Simulation summary

1. the gas-phase dissociation Si(OMe)3(dmp) → Si(OMe)3 + dmp, dmp: 3-dimethylaminopropyl: r2SCAN-D4//ωB97X-D3(BJ) (remark: not checked against measurements) bond dissociation energy at 0 K 3.65 eV